Formula  Space group  System  Method  Remark  Algebraically smallest eigenvalue of P_ij, the elastic dipole tensor, in the 0 charge state (positive if the crystal expands) [eV]  Middle principal value of the elastic dipole tensor P_ij at q = 0 (positive = expands the crystal) [eV]  Elastic dipole tensor, max. principal value (q = 0, > 0 for expansion) [eV]
polar orthorhombic HfO2  Pca2_1, No. 29  Ta incorporated on the Hf sublattice (Ta_{Hf}), in its lowest form at each charge  HSE06  the supercell may bias an open shell's anisotropy; not checked against measurements  -3.8  -2.2  -1.8